Q: What does HSE06 give for TlSc2PS2 (space group P-3m1)?
A: The calculated band gap is 0.65 eV.

Q: What does DD-r²SCANH with spin-orbit coupling give for TlGaF4 (space group C2/c)?
A: The calculated band gap is 6.63 eV.

Q: What does HSE06 give for Ba6Nb2O11 (space group Cm)?
A: The calculated band gap is 4.61 eV.

Task: estimate the HSE06 result for zinc(II) oxide (ZnO) (space group F-43m).
Answer: calculated band gap 2.40 eV
In the lab, ZnO (F-43m) shows a band gap of 3.27 eV (zinc blende).

Task: estimate the HSE06 result for Sr3InP3 (space group Pnma).
Answer: calculated band gap 1.44 eV

Task: estimate the GW (G₀W₀@r²SCAN) result for scheelite-type CsTcO4 (space group I41/a) (start: r²SCAN).
Answer: calculated band gap 6.81 eV

Task: estimate the HSE06 result for Be2Al2SnO7 (space group R32).
Answer: calculated band gap 4.59 eV

Q: What does HSE06+D3 give for PbGe3O6 (space group P-3)?
A: The calculated band gap is 3.09 eV.

Task: estimate the HSE06 result for In6WO12 (space group R-3).
Answer: calculated band gap 3.70 eV

Task: estimate the PBE result for BaAuSi (space group P-6m2).
Answer: calculated band gap 0.00 eV

Q: What does r2SCAN give for Y3Rh2ZnSn3 (space group P-62m)?
A: The calculated band gap is 0.00 eV.

Q: What does HSE06 give for BaLuScTe4 (space group Pnma)?
A: The calculated band gap is 1.19 eV.